Calculated properties

## cubic Ba$_2$RuTaO$_6$ in Fm$\bar{3}$m
DFT-HSE06 results
largest on-site spin moment: 0.639 μ_B